[HSE06-D3(BJ)//r²SCAN+rVV10] LiF(100) slab, reaction Li(NH3)* + F* → Li vacancy + LiF(NH3)(g) at a top Li atom (originally bonded to 5 F), surface area of 1.18 nm² per cell (remark: not checked against measurements): E_des(etch product) = 3.74 eV
[RPBE//r²SCAN+rVV10] β-ZrF₄(100) plus one ZrF₄ formula unit, reaction Zr(CH3)3* + F* → ZrF(CH3)3(g) at the added Zr atom (originally bonded to 6 F), surface area of 1.54 nm² per cell (remark: not checked against measurements): E_des(etch product) = 0.16 eV
[rev-vdW-DF2//r²SCAN+rVV10] HfF₄ in the amorphous phase, reaction HfBr* + 3 F* → Hf vacancy + HfF3Br(g) at a top Hf atom (originally bonded to 6 F), surface area of 1.39 nm² per cell (remark: not checked against measurements; one site of one small amorphous model): E_des(etch product) = 2.22 eV
[RPBE//r²SCAN+rVV10] fluorinated α-Al2O3(0001), with 10.2 F per nm², reaction AlBr3* → Al vacancy + AlBr3(g) at a top Al atom (originally bonded to 3 F and 3 O), in a rebuilt form of the surface, 1.37 nm² cell (remark: not checked against measurements; a state may be metastable; the starting site has a lower form; the surface has many rebuilt forms, and lower ones may exist): E_des(etch product) = 2.10 eV
[RPBE//r²SCAN+rVV10] ZnF₂(110) with one added ZnF₂ unit, reaction Zn(acac)* + F* → ZnF(acac)(g) at the added Zn atom (originally bonded to 5 F), surface area of 1.65 nm² per cell (remark: not checked against measurements): E_des(etch product) = 0.78 eV
[HSE06-D3(BJ)//r²SCAN+rVV10] a-HfO₂ surface, F surface density 6.7 nm⁻², reaction Hf(acac)3* + F* → Hf vacancy + HfF(acac)3(g) at a top Hf atom (originally bonded to 5 F and 1 O), surface area of 1.19 nm² per cell (remark: not checked against measurements; a state may be metastable; crowded by its periodic images; one patch of a glass that a learned potential made; the surface is metastable, as it has a lower form): E_des(etch product) = 4.71 eV
[rev-vdW-DF2//r²SCAN+rVV10] Ir(111) surface with an adatom, reaction Ir(hfac)* → Ir(hfac)(g) at the added Ir atom (originally bonded to 3 Ir), surface area of 1.59 nm² per cell (remark: not checked against measurements): E_des(etch product) = 5.11 eV
[rev-vdW-DF2//r²SCAN+rVV10] fluorinated anatase TiO₂(101) with an F coverage of 10.3 nm⁻², reaction TiCl3* + F* → Ti vacancy + TiFCl3(g) at a top Ti atom (originally bonded to 4 O and 2 F), surface area of 1.16 nm² per cell (remark: not checked against measurements; a state may be metastable): E_des(etch product) = 1.69 eV
[rev-vdW-DF2//r²SCAN+rVV10] (110)-oriented rutile SnO₂ with a bare surface, reaction Sn(acac)4* + 4 H* (on O) → Sn vacancy holding 4 H + Sn(acac)4(g) at a top Sn atom (originally bonded to 5 O), surface area of 1.29 nm² per cell (remark: not checked against measurements; a state may be metastable; crowded by its periodic images; sensitive to the slab's thickness): E_des(etch product) = 3.26 eV
[r²SCAN+rVV10] δ-ZnCl2(100), reaction Zn(NMe2)* + Cl* → Zn vacancy + ZnCl(NMe2)(g) at a top Zn atom (originally bonded to 4 Cl), 1.82 nm² cell (remark: not checked against measurements): E_des(etch product) = 3.19 eV
[RPBE//r²SCAN+rVV10] MnCl₂(10-14) slab, reaction Mn(hfac)2* → Mn vacancy + Mn(hfac)2(g) at a top Mn atom (originally bonded to 5 Cl), surface area of 1.58 nm² per cell (remark: not checked against measurements): E_des(etch product) = -0.65 eV
[rev-vdW-DF2//r²SCAN+rVV10] Ru(0001) surface with an adatom, reaction Ru(hfac)2* → Ru(hfac)2(g) at the added Ru atom (originally bonded to 3 Ru), surface area of 1.57 nm² per cell (remark: not checked against measurements): E_des(etch product) = 4.85 eV